Simulation summary

α-cristobalite SiO2(101) slab with single (Q3) silanols at a coverage of 4.9 nm⁻², Hf atom (in Br2HHfO; bonded to O and 2 Br, and to 2 O of the surface) of the adsorbed product of the step O-HfBr3* + H2O → O-HfBr2(OH)* + HBr (earlier: HfBr4 binds at O-H and loses Br as HBr), adsorbed at an areal density of 0.61/nm² by PBEsol ΔSCF on r2SCAN+rVV10 geometries (remark: its lab check passed, but had no case like this; its calibration, in a metal, may not carry over; the product may have lower forms; less sure for a transition metal in a compound) -> hafnium 4f7/2 ionisation energy referred to the adsorbate-free surface's vacuum level after calibration against a single measured line 22.16 eV
InGaZnO4 (amorphous, quench rate = 270 K/ps), O atom (bonded to 1 In and 3 Zn at 1.89 to 2.17 Å) (the higher in coupling of 2 such), melt-quench model no. 8, without defects by HSE06 on r2SCAN geometries (remark: such values missed their lab check; a learned potential made the glass) -> ¹⁷O C_Q 3.73 MHz